First-principles data

Within HISS, the (110) surface plane of Rh₂NiAl intermetallic [Fm3̄m] (4.2 Å thin film) is found to have a density of electronic states g(E) within roughly 0.2 eV on either side of the Fermi level of 0.268 states/eV per atom, a spin polarization near the Fermi level of -46.07 % and a maximum spin magnetic moment on a single atom of 1.479 μ_B.
FeCo₄Pd₄Pt intermetallic [Pmm2] was studied in EAM (force field), where its volume equals 13.1 Å3/atom.
Re substituting for Cr in C11b Cr2Al [I4/mmm] (1 in 18) was studied in MACE-MPA-0 (machine-learned potential), where its energy of substitution equals -0.11 eV.
the SnZn₂GeAs₄ (100) surface [I4̄] (14.4 Å thin film) was studied in DFT-HSE06, where its computed electronic band gap equals 0.87 eV.
The (010) surface plane of NbSn intermetallic [Cmcm] (10.2 Å thin film) was studied in MS-B86bl, where its work function equals 4.36 eV.
A (100)-oriented film of PdAu₄In intermetallic (roughly 9 angstroms thick, using the ordered phase's crystallographic axes, outermost gold atoms replaced by nickel) was studied in DFT-HSE06 (remark: doubtful), where its density of electronic states g(E) within roughly 0.2 eV on either side of the Fermi level equals 0.399 states/eV per atom.
Within DFT-r2SCAN, a Mg atom occupying an In lattice site in Zr₂InC (zirconium indium carbide) [R3̄m] (1 of 7 replaced) is found to have an energy of substitution of 1.01 eV.
An I atom occupying a Br lattice site (site 2 of 3) in CsRbLi₂Br₄ (cesium rubidium lithium bromide) [Amm2] (1 of 16 replaced) was studied in HISS, where its computed maximum gap around the Fermi energy equals 5.812 eV and its computed gap between the highest occupied and lowest unoccupied levels equals 5.812 eV.
TiMo₈ intermetallic [C2/m] was studied in r2SCAN+SOC (remark: doubtful: it includes the strain energy of another functional's geometry), where its E_form equals -0.09 eV atom⁻¹.
CaTaPd6 [P4/mmm] was studied in DFT-PBEsol, where its density of electronic states g(E) within roughly 0.4 eV on either side of the Fermi level equals 0.442 states/eV per atom.
Ti substituting for V in VTa4NbC6 [P3m1] (1 in 4) was studied in MACE-MPA-0 (machine-learned potential), where its energy of substitution equals -1.54 eV.
Mg2RhSi [P63/mmc] was studied in r2SCAN+rVV10, where its density of electronic states g(E) within roughly 0.2 eV on either side of the Fermi level equals 0.208 states/eV per atom.